Computed values

Crystal  Space group  Theory  Volume per atom [Å3/atom]
CuGe<sub>2</sub>As<sub>3</sub>  Cc  HSEsol  21.4
Ag<sub>4</sub>Mg<sub>4</sub>SrBa<sub>3</sub>  Amm2  DFT-r2SCAN  30.9
ScZrNi2  Fm-3m  SevenNet-l3i5 (machine-learned potential)  16.4
SrLaSi3  Cmcm  PET-MAD-S 1.6 (machine-learned potential)  23.7